Simulation summary

| formula | symmetry | functional | remark | ΔHf [eV per atom] |
|---|---|---|---|---|
| PtCuAgZn | P4mm, No. 99 | vdW-DF3-opt2 | - | -0.2 |
| Na2YScS4 | P2/m, No. 10 | optPBE-vdW | - | -2.0 |
| AlSbAs2 | Cm, No. 8 | r2SCAN meta-GGA | - | -0.1 |
| NaVOCl4 | C2, No. 5 | BEEF-vdW | - | -1.6 |
| Mg3Au2Cu | Cmmm, No. 65 | r2SCAN meta-GGA | - | -0.4 |
| lithium selenoindate | R-3m, No. 166 | HSE06 hybrid DFT | - | -0.9 |
| NiAsSe | Pmn21 | DFT (PBEsol) | - | -0.3 |
| MnIrPtAl | F-43m, No. 216 | DFT (PBEsol) | - | -0.5 |
| CsLiZnSe2 | I-4m2, No. 119 | r²SCAN+D3(BJ) | - | -1.3 |
| Nb3Ta2Mo2 | R-3m | HSE06 hybrid DFT | - | -0.1 |
| NbTi2C2N | Amm2 | optPBE-vdW | - | -0.6 |
| TaMoInC | P-6m2, No. 187 | r²SCAN+SOC | - | -0.3 |
| Ba2LaRuO6 | R-3, No. 148 | DFT-LDA | not the ground state | -2.8 |
| TiNiAl | P63/mmc, No. 194 | RPA@r²SCAN | - | -0.5 |
| silver metaborate | C2/m, No. 12 | DFT (PBEsol) | - | -1.5 |
| BaMgO2 | P3121 | DFT-LDA | doubtful: it includes the strain energy of another functional's geometry | -2.9 |